Calculated properties

bare W(110), reaction HfCl4 → HfCl3* + Cl* at a full inhibitor layer of 1-octanethiol (bound by OctSH → C8H17S* + ½ H2; 6.1 per nm²), less one molecule per cell,, 1.48 nm² cell by r²SCAN+rVV10 (remark: the inhibitors move aside, over an unknown barrier) => transition-state Bader charge of the reacting W atom 0.31 e, transition-state Bader charge of the reacting Hf atom 2.03 e, transition-state Bader charge of the reacting Cl atom -0.63 e